DFT results

Compound; Symmetry; System; Functional; Remark; (001) out-of-plane strain [%]
stannite copper manganese tin sulfide; I4̄2m, tetragonal; (001) biaxial strain, ε = +1.5%; PBEsol; -; -1.998
AlHf₂VO₈; I4̄, tetragonal; (001) biaxial strain, ε = +1.2%; PBE; -; -1.000
CsGaRe₂O₆; P4/mmm, tetragonal; (001) biaxial strain, ε = -2%; PBEsol; -; 0.771
In₂WO₆; P4₂/mnm, tetragonal; (001) biaxial strain, ε = +2%; PBE; -; -1.247
YCd4PO4; P4/mmm; +1.6% biaxial strain in the (001) plane; PBE; -; -1.044
NbNi₉Ga₂; P4/mmm, tetragonal; (001) biaxial strain, ε = +1%; PBEsol; -; -1.240
stannite Cu2ZnGeSe4; I-42m; -1.5% biaxial strain in the (001) plane; PBEsol; -; 1.861
CdZn₃S₂Te₂; P4̄m2, tetragonal; (001) biaxial strain, ε = +1.6%; PBE; -; -1.920
LiCuIn₂Se₄; I4̄, tetragonal; (001) biaxial strain, ε = -3.6%; PBE; -; 4.149
InGaN₂; P4̄m2, tetragonal; (001) biaxial strain, ε = +1%; PBEsol; -; -1.206
T′-Pr2CuO4; I4/mmm; +0.8% biaxial strain in the (001) plane; PBE; -; -0.422
HfGeZrTiO₈; I4̄, tetragonal; (001) biaxial strain, ε = +1.6%; r2SCAN; -; -1.170
Zr₂Ti₃N₅; I4/mmm, tetragonal; (001) biaxial strain, ε = -0.75%; PBEsol; -; 0.326
KNa₃Ga₆; I4mm, tetragonal; (001) biaxial strain, ε = +1.5%; LDA; -; -0.536
InGa₅Al₂N₈; I4̄m2, tetragonal; (001) biaxial strain, ε = +1%; PBEsol; -; -1.131
SrCaCu2O4; P4/mmm; -0.5% biaxial strain in the (001) plane; PBEsol; doubtful; 0.262